Computed values

rev-vdW-DF2 predicts that boron-assisted abstraction MoO₂I₂* + B* → MoO₂I* + BI* on Mo(321) precovered with 16.2 B per nm² (simulation cell of 1.11 nm² in the surface plane) (remark: the search may have missed a lower arrangement of the layer) has a molybdenum-iodine distance in the activated complex (bond being broken) of 4.20 Å, a forming I-B bond distance at the TS of 2.58 Å, a magnitude of the TS imaginary frequency with the slab atoms held fixed of 52 cm-1, a net adsorbate charge at the transition state from Bader analysis of -1.40 e and a ZPE correction to Ea,fwd of -0.04 eV.